DFT results

formula	space group	system	method	remark	result	experiment
Cs5AuO2Te	#123	uniaxial ε_[001] = +1.5%, ε_⊥ = 0	HSE06 hybrid DFT	-	mean nearest-neighbor separation 2.790 Å; minimum distance from Te to its nearest neighbors 4.016 Å; largest Te–ligand distance in the first coordination shell 4.244 Å	-
K4NiPdS4	#12	under biaxial strain of -3.6% in the (001) plane	HSE06 hybrid DFT	-	theoretical E_g (direct) 2.865 eV; ΔE vs. the undeformed cell 13.11 meV per atom; half-trace of the in-plane stress tensor (compression negative) -2.516 GPa	-
C4Se6	#14	-	rVV10	-	theoretical E_g (direct) 1.066 eV	-
CoPt3	#123	-	rSCAN	-	longitudinal wave velocity of the polycrystalline aggregate 4.482 km s⁻¹; polycrystalline transverse sound velocity 2.248 km s⁻¹; θ_D^el 309.0 K	-
AgCdPS4	#82	-	HSE06 hybrid DFT	-	atomic volume 25 Å³ per atom	-
Xe	#194	under an applied pressure of 2 GPa	HSE06+BSE	-	E_b (lowest direct exciton) 0.773 eV; E_opt (first bright exciton) 6.758 eV; 589 nm refractive index with excitonic contributions included 1.797	Xe (solid, Fm-3m): exciton binding energy = 1.02 eV (depends on the exciton model applied); Xe (solid, Fm-3m) at ambient pressure: refractive index = 1.443 (at 546.1 nm, solid at the triple point)
Cr3FeAl4	P4/mmm	-	r2SCAN+rVV10	not the ground state	atomic volume 13 Å³ per atom	-
Hf2ZrNi4Sb4	#121	-	r2SCAN meta-GGA	doubtful: the k-points may have missed a band edge, or a crossing of bands	electron effective mass m* 1.16 m0	-